Computed values

1. ordered Mg0.75Cd0.25Ge0.5Si0.5N2 in P1: DFT-r2SCAN harmonic mean of the directional hole effective masses 1.172 mₑ